- WSi2 (#139), Li replacing Si, rich limits from the elemental reference phases or the onset of spontaneous vacancy formation, neglecting secondary compound phases: PBEsol on r2SCAN geometries (remark: not checked against measurements; may not be converged with the cell's size) solution energy (W-rich, Li from bulk Li) 0.26 eV, solution energy (Si-rich, Li from bulk Li) 0.93 eV
- an extra Ga atom in hydrogenated amorphous silicon carbonitride (SiCN:H) with 21% H, charge +2, Fermi level at mid-gap, mean over cells' lowest sites: HSE06 on r2SCAN geometries (remark: not checked against measurements; the glass is a bond-switching model; the guest binds to a flaw of the glass in some cells; the glass settled further in some cells) solution energy (against a free Ga atom) -1.23 eV
- TaN (P-62m), interstitial O, most stable site, O next to 4 Ta and 6 N, O taken from O2 gas: r²SCAN (remark: not checked against measurements) solution energy (without zero-point energy) -2.36 eV, solution energy (with zero-point energy) -2.29 eV
- TaC (#225), Ag replacing C, rich limits from the elemental reference phases or the onset of spontaneous vacancy formation, neglecting secondary compound phases: r²SCAN (remark: not checked against measurements) solution energy (Ta-rich, Ag from bulk Ag) 5.51 eV, solution energy (C-rich, Ag from bulk Ag) 6.14 eV
- densified glassy SiO2, one HF molecule, most stable site in a single supercell, center 2.47 Å from the nearest unperturbed host atom, shortest guest–host distance d(H–O) = 1.57 Å: r2SCAN on r2SCAN+rVV10 geometries (remark: not checked against measurements; the glass is a bond-switching model) solution energy (from the free gas, negative if bound) -0.29 eV
- Y atom dissolved interstitially in amorphous SiO2, charge q = +2, EF − E_VBM = Eg/2, mean of the per-cell minimum-energy sites: DD-PBE0 on r2SCAN geometries (remark: not checked against measurements; a learned potential made the glass; charge or spin leaves the guest in some cells) solution energy (against a free Y atom) -5.41 eV
- Al atom dissolved interstitially in amorphous GeO2, charge q = +2, EF − E_VBM = Eg/2, mean of the per-cell minimum-energy sites: HSE06 on r2SCAN geometries (remark: not checked against measurements; a learned potential made the glass) solution energy (against a free Al atom) -6.38 eV
- ZrB2 (#191), Co replacing B: RPBE on r2SCAN geometries (remark: not checked against measurements; may not be converged with the cell's size) solution energy (against bulk Co and bulk B) 2.81 eV